r²SCAN run on HfN (Fm-3m), free-standing [100] nanowire (d = 0.76 nm), 18 atoms per repeat, as Hf9N9 (remark: this method missed its lab check on elements' work functions) finished: electron work function = 2.56 eV